crystal, space group, case, measured, method, remark, result
ScFeCl6, -, "sheet, under an in-plane biaxial strain of +2%", -, HSE06, -, ionisation energy 8.78 eV
MnP-type palladium monosilicide, -, (010)-plane biaxial strain: +2.4%, -, PBEsol, -, maximum distance from Pd to its first-shell neighbors 2.935 Å; ε⊥ (normal to the (010) plane) -3.924 %
nickel, -, -, saturation moment per atom = 0.6 μB (bulk), PBEsol, -, net magnetization 0.62 μB per atom
21R-SiC, R3m, -1% uniaxial strain along [1-100], "unstrained SiC (21R, R3m): a = 3.08, c = 52.89 Å; unstrained SiC (mixed 4H and 6H, P63mc): density = 3.21 g/cm³ (ceramic, sintered with 1.5 wt% C added, about 0.6 wt% O in powder)", PBEsol, -, unit-cell parameter a 3.059 Å; c-axis length 52.94 Å; ρ 3.238 g/cm³; ⟨dNN⟩ 1.877 Å; distance from silicon to the closest atom in its first coordination shell 1.876 Å; maximum distance from Si to its first-shell neighbors 1.893 Å
MoTe2, -, "sheet, +1% biaxial strain in its plane", -, PBE+SOC, -, calculated smallest valence-to-conduction band gap at the same k-point 1.000 eV
PbTiO2S, "P4mm, #99", at p = 5 GPa, -, PW91, doubtful, electron effective mass 0.84 m_0
GaB4P5, Cm, "+2.4% biaxial strain in the (001) plane, other dimensions held", -, LAK, -, direction-averaged hole mass mh (harmonic mean) 0.324 m_0
IrNi3GeSi3, Pm, -, -, SevenNet-0 (machine-learned potential), -, lowest zone-center optical phonon frequency (negative if imaginary) 90.24 1/cm
HfNb4N5, "Immm, #71", at p = 4 GPa, -, PBEsol, -, DOS within ~0.2 eV of EF 0.353 states/eV per atom
NaTaSO2, "P4/mmm, #123", (110)-plane biaxial strain: -2%, -, r2SCAN, -, volume 14.9 Å³/atom
HfTiSi2C4, "P3m1, #156", (0001)-plane biaxial strain: -3%, -, PBE, -, volume 12.0 Å³/atom
HfTi3O8, Cmmm, +3% biaxial strain in the (010) plane, -, PBE, doubtful, electron effective mass 1.15 m_0
ordered GeS0.2Te0.8, "I4/mmm, #139", -, -, PET-OMat-S (machine-learned potential), -, volume 26.0 Å³/atom
Pt6AgZn, "P4/mmm, #123", uniaxial strain ∥ [100]: +1%, -, PBE, -, calculated band-gap energy 0.00 eV
calcium trisulfide, "Pmm2, #25", -, -, PET-OMat-S (machine-learned potential), -, volume 22.0 Å³/atom
ZrSi5C3Ge3, "Pm, #6", at p = 4 GPa, -, PBEsol, -, unit-cell parameter a 7.437 Å; unit-cell parameter b 2.984 Å; c-axis length 8.295 Å; ρ 4.532 g/cm³; ⟨dNN⟩ 2.037 Å; distance from germanium to the closest atom in its first coordination shell 2.362 Å